Computed values

## alpha-lead monoxide, +2% uniaxial strain along [100], other dimensions held
rVV10 results
remark: doubtful
hole eff. mass (directional harmonic avg.): 2.345 mₑ

## monoclinic Bi2ScS4Cl (C2/m)
r²SCAN results
hole eff. mass (directional harmonic avg.): 0.663 mₑ
Voigt–Reuss–Hill shear modulus: 20.91 GPa
E_VRH: 51.44 GPa
Poisson's ratio νH in the Hill approximation: 0.230
longitudinal wave speed cL in a polycrystal: 3.301 km/s

## monoclinic C6H8N2O2 (P2_1/c), at 8 GPa
OFR2 results
hole eff. mass (directional harmonic avg.): 1.798 mₑ

## CdI2-type silicon(IV) sulfide (P-3m1), at 8 GPa
r²SCAN results
hole eff. mass (directional harmonic avg.): 0.478 mₑ